Crystal	Space group	Case	Theory	Density of states within about 0.4 eV of the Fermi level [states/eV per atom]
Ti₆NbBi	#38	neutral Ti vacancy (site 3 of 4), 32-atom cell	LDA	1.352